Calculated properties

[r²SCAN ΔSCF on r²SCAN+rVV10 geometries] hydroxylated m-HfO2(-111) with terminal and bridging OH coverages of 2.3 and 2.3 nm⁻², surface Hf atom (bonded to 6 O, and to F of the adsorbate; 1.9 Å below the adsorbate-free surface's top heavy atom) beside intact adsorbed SF6, surface concentration Γ = 0.76 nm⁻² (remark: its lab check passed, but had no case like this; its calibration, in a metal, may not carry over; less sure for a transition metal in a compound): Hf 4f7/2 binding energy (referenced to the vacuum level of the adsorbate-free surface, calibrated to one measured line) = 21.24 eV